| Crystal | Space group | System | Functional | Result |
|---|---|---|---|---|
| SnSi7C8 | R3m | -1% uniaxial strain along [11-20] | DFT-PBE | strain-induced change in total energy 1.443 meV per atom; uniaxial stress (tension positive) -4.161 GPa |
| SSe2TeZn4 | I-4, tetragonal | - | PET-OMAD-S (machine-learned potential) | modulus of rigidity (Hill average) 27.53 GPa; E_VRH 71.80 GPa; elastic modulus C11 83.98 GPa; elastic modulus C12 50.53 GPa; elastic modulus C13 49.26 GPa; elastic modulus C33 83.52 GPa |
| BFeNaO3 | C2/c, monoclinic | - | DFT-r2SCAN | net magnetic moment μ 0.00 μB/atom |
| CsF2Tl | P4/mmm, tetragonal | - | DFT (LDA) | computed direct gap Eg,dir 3.153 eV |